Computed values

Compound & Symmetry & Functional & Heat of formation [eV atom⁻¹] & lab value \\
\hline
SnSi4Se6S4 & I-4, no. 82 & DFT-HSE06 & -0.58 & - \\
NaCuGa2Te4 & I-42m & DFT-r2SCAN & -0.45 & - \\
CsCuAuVTe4 & Pna2_1, no. 33 & r2SCAN+rVV10 & -0.50 & - \\
Re2B & P6_3/mmc, no. 194 & DFT-r2SCAN & -0.23 & - \\
DyAl2C2 & P-3m1 & DFT-r2SCAN & -0.44 & - \\
Ni3Pd5 & P4/mmm, no. 123 & DFT-r2SCAN & 0.00 & - \\
Hf2TiPt3Zn3 & Cmcm, no. 63 & DFT-r2SCAN & -0.87 & - \\
Cs2MnO4 (caesium manganate) & Pnma, no. 62 & r2SCAN+U & -1.71 & - \\
YZr3MoTc7 & P3m1, no. 156 & DFT-r2SCAN & -0.27 & - \\
GeCl3 & R-3c, no. 167 & r2SCAN+rVV10 & -0.82 & - \\
Al4BiSb3 & R3m & DFT-r2SCAN & -0.20 & - \\
CaTa2O6 (calcium metatantalate) & P-31m, no. 162 & PBE0 & -3.11 & - \\
β-lead monoxide & Pbcm, no. 57 & DFT-r2SCAN & -1.23 & formation enthalpy -218 kJ/mol, or -1.13 eV/atom (298 K, yellow form) \\
RbAgCdTe2 & Pnma, no. 62 & HSE06+D3 & -0.65 & - \\
Sr2Al2TiGeO6(BO3)2 & P-3, no. 147 & DFT-r2SCAN & -2.96 & - \\
SnO2 (stannic oxide) & C2/m, no. 12 & DFT-r2SCAN & -1.82 & SnO2 (tetragonal, P42/mnm): formation enthalpy -580.7 kJ/mol (298 K) \\